Formula; Case; Method; Remark; Energy change on moving Ti from the slab centre to this site (negative if favourable) [eV per Ti]
a free-standing (111) film of 6 cation layers cut from polar orthorhombic (Pca21) Hf0.5Zr0.5O2; polar axis c, Hf and Zr in alternate planes, with 1 × (OH⁻ added on the positive face and H⁺ added on the negative face), doped with 1 Ti for Hf per 45 Å² cell, dopants in the outermost cation layer at the polarization's positive face; one-shot HSE06 on r2SCAN+rVV10 orbitals and geometries; the same calculation in r2SCAN+rVV10 missed its lab check; -0.416
t-HfO₂ (101) slab in vacuum (P42/nmc, 6 cation layers); indexed on a 3.6 × 3.6 × 5.2 Å cell, with 2 H2O taken up on each face, doped with 1 Ti for Hf per 45 Å² cell, dopants in the outermost cation layer at the face with the lower vacuum level before doping; r2SCAN+rVV10; "this method missed its lab check; includes the doped film's leaving its phase"; -0.534